DFT (r2SCAN) gives Mg substituting for Ru at the Σ3 (111)[1-10] symmetric tilt grain boundary in CsCl-type RuAl (substituting for Ru 2.6 Å from the boundary plane, one solute atom per 0.62 nm²) (remark: not checked against measurements) a segregation energy from substitutional solution in the RuAl bulk (negative when the solute is bound) of -0.09 eV.